Calculated properties

According to DFT-r2SCAN, Rh2CuAl3 (space group P4/mmm) has a 4d orbital population per Rh atom (occupied states) of 8.5, an EF-referenced center of mass of the occupied Rh 4d partial DOS of -3.44 eV, a 3d orbital population per Cu atom (occupied states) of 9.7, an EF-referenced center of mass of the occupied Cu 3d partial DOS of -4.12 eV, a 3p orbital population per Al atom (occupied states) of 2.2 and an EF-referenced center of mass of the occupied Al 3p partial DOS of -4.64 eV.
At the DFT-r2SCAN level, Nb2Cr4Si3C3 (space group C2/c) shows a 2p orbital population per C atom (occupied states) of 3.2 and an EF-referenced center of mass of the occupied C 2p partial DOS of -5.04 eV.